At the DFT-PBEsol level, Sr2Mn3Bi2O2 (space group I4/mmm) (no spin) shows an atomic volume of 18 Å³/atom. According to MGGAC, ordered Ti0.8Zr0.2Se2 (space group P-3m1) (remark: doubtful: the gap is so narrow that the bands may be crossed or inverted) has a computed minimum direct band gap of 0.465 eV. At the SevenNet-0 (machine-learned potential) level, Hg3Zn3Se5Te (space group P3m1) shows a K_0 of 45 GPa. At the DFT-r2SCAN level, LaYAl2O6 (space group Imm2) (-0.8% uniaxial strain along [100]) shows a conduction-band effective mass of 0.77 m0. According to HISS, AgAuIn4 (space group Amm2) has a computed E_gap of 0.0 eV. At the DFT-r2SCAN level, ScAg2InS4 (space group P2/m) shows a conduction-band effective mass of 0.36 m0. According to DFT-PBEsol, Zn2TiSe4 (space group I-42m) has a mass per unit volume of 4.868 g/cm³, a mean nearest-neighbor separation of 2.409 angstrom, an a of 5.581 angstrom, a cell length c of 10.83 angstrom and an avg. NN distance at the Ti site (4 neighbors) of 2.394 angstrom. According to DFT-HSE06, Ga6P2AsSb3 (space group P3m1) has a computed E_gap of 0.0 eV. At the rVV10 level, C7H5N3O6 (space group P-1) (remark: doubtful: the cell isn't fully relaxed) shows a conduction-band effective mass of 3.97 m0. At the RPA@r²SCAN level, Hf2MoSiC4 (space group P3m1) shows an E_f of 0.1 eV/atom. At the MACE-MPA-0 (machine-learned potential) level, Zn2LiGaSe4 (space group Amm2) shows an atomic volume of 24 Å³/atom. At the DFT-PBEsol level, Cs3TiF6 (space group I4/mmm) shows a maximum local spin moment of 0.886 Bohr magnetons. According to DFT-r2SCAN, Mo3NbC2N2 (space group R-3m) has an E_f of -0.2 eV/atom. At the DFT-r2SCAN level, CdSiO3 (space group P21/c) (+2% uniaxial strain along [010]) shows a lowest zone-center optical phonon frequency (negative if imaginary) of 40.36 cm^-1. At the MACE-MPA-0 (machine-learned potential) level, PtCoNi14 (space group Amm2) shows an atomic volume of 11 Å³/atom. At the PBEsol+DMFT level, PdCu2F5 (space group C2/m) shows a long-time d-shell moment in the paramagnet (maximum over sites) of 1.759 Bohr magnetons and a largest instantaneous d-shell magnetic moment of 1.822 Bohr magnetons.